Simulation summary

## Ag2 Al2 Cu1 (Immm), +0.5% (001) biaxial strain
EAM (force field) results
remark: doubtful: it relaxed to a cell whose proportions differ from the given one's by over 8%
volume: 16.0 Å³/atom

## B2 AuZn, +2% (001) biaxial strain
PBE results
lowest optical phonon at the zone centre (negative if imaginary): 121.0 cm⁻¹

## Ge1 Si3 (P3m1)
revPBE results
computed smallest direct gap: 0.617 eV

## La2 O7 Ti2 (Fd-3m), same cell size and shape as La2Zr2O7
PBEsol results
mean distance to the nearest neighbour: 2.122 Å
mean distance from the Ti site to its 6 nearest neighbours: 2.047 Å

## Cu1 Na1 Se1 (P4/nmm)
HSE06 results
computed smallest direct gap: 1.257 eV

## L12 Fe3Pd (Pm-3m)
PBE results
formation energy: 0.07 eV/atom

## MgCdF4 (Cmmm), +1.5% biaxial strain in the (010) plane
LDA results
lowest optical phonon at the zone centre (negative if imaginary): 38.76 cm⁻¹

## Cd3 Hg2 Se5 (I-4m2)
MS2 results
volume: 28.9 Å³/atom

## Ge1 In1 Sc1 Te4, two-dimensional (2D) nanosheet
HSE06 results
computed band gap: 0.00 eV

## S1 Te2 V2 (P3m1), -3.6% (0001) biaxial strain
optB86b-vdW results
density of states within about 0.4 eV of the Fermi level: 0.655 states/eV per atom
largest spin moment on one atom: 1.063 μB

## S4 Ta1 W1, two-dimensional (2D) nanosheet, uniaxial ε = +1.5% along the shortest lattice translation
PBE results
work function: 5.83 eV

## alpha-Co (P6_3/mmc), +2.4% (0001) biaxial strain
PET-OMat-S (machine-learned potential) results
remark: without LO-TO splitting
highest zone-center phonon: 266 cm-1

## C1 Mo2 Si1 (R-3m)
PET-MAD-S 1.6 (machine-learned potential) results
formation energy: -0.09 eV/atom

## Hf2 K1 O6 Y1 (Fm-3m), same cell size and shape as KLaHf2O6
PBEsol results
computed smallest direct gap: 2.499 eV

## Co3Fe (Pm-3m), on the lattice of Pt3Fe
r2SCAN results
magnetic moment: 2.23 μB/atom

## Ni1 Pt1 Si2 (Pmc2_1), ε_[010] = -1%, uniaxial
PBE results
computed band gap: 0.00 eV

## As1 Br1 Fe2 (P-6m2), at p = 15 GPa
rev-vdW-DF2 results
computed band gap: 0.00 eV

## Ba1 O8 Sc2 Si2 (P-3c1)
rigid-ion Morse (force field) results
remark: doubtful: it relaxed to a cell whose proportions differ from the given one's by over 8%
shear modulus (Hill average): 23.74 GPa
Young's modulus (Hill average): 63.08 GPa
elastic constant C11: 109.0 GPa
elastic constant C12: 56.81 GPa
elastic constant C13: 38.71 GPa
elastic constant C33: 78.58 GPa

## WMoS3Te (P3m1), -1.5% biaxial strain in the (0001) plane
LDA results
electron effective mass: 0.50 m_e

## Fe1 La1 Na1 O6 Ta1 (F-43m)
PBEsol results
density of states within about 0.2 eV of the Fermi level: 0.324 states/eV per atom
largest spin moment on one atom: 3.483 μB

## delafossite CuScO2 (R-3m)
PBEsol results
electron effective mass: 0.65 m_e

## C1 Hf1 N1 Nb1 (R3m), ε_[0001] = -1.5%, uniaxial
RPBE results
volume: 11.7 Å³/atom

## pyrophanite (MnTiO3) (R-3), -1.5% (0001) biaxial strain
HSE06 results
computed band gap: 2.95 eV

## wurtzite InSb, (0001) plane strained biaxially by -1.5%, remaining dimensions unchanged
PBEsol results
energy relative to the unstrained cell: 5.274 meV/atom
mean in-plane stress, positive in tension: -1.679 GPa

## Li1 Na3 S4 Zn2 (Imm2), at p = 10 GPa
PBEsol results
hole mass (harmonic mean over directions): 0.624 m_e

## In2PAs (F-43m)
r2SCAN results
density: 5.142 g/cm³
mean distance to the nearest neighbour: 2.585 Å
lattice constant a: 12.01 Å

## antifluorite Ir2P
PBE results
remark: without LO-TO splitting
highest zone-center phonon: 316 cm-1

## Al1 Ga1 N2 (P3m1), +3.6% strain along the [1-100] axis, no transverse cell relaxation
SevenNet-0 (machine-learned potential) results
energy relative to the unstrained cell: 14.55 meV/atom
uniaxial stress, positive in tension: 11.38 GPa

## B2 MgTl (Pm-3m), +1.5% biaxial strain in the (001) plane, other dimensions held
PET-MAD-S 1.6 (machine-learned potential) results
energy relative to the unstrained cell: 2.534 meV/atom
mean in-plane stress, positive in tension: 1.084 GPa

## PbTiO2Se (P4/mmm)
PBE results
remark: without LO-TO splitting
highest zone-center phonon: 357 cm-1

## As1 Ga1 In1 N1 (R3m), sheared by +4.5% between the [0001] and [1-100] axes
PBE results
energy relative to the unstrained cell: 3.684 meV/atom
shear stress: 1.331 GPa

## Li1 O6 Sb1 Zr2 (P4/mmm)
PBE results
remark: doubtful
hole mass (harmonic mean over directions): 1.675 m_e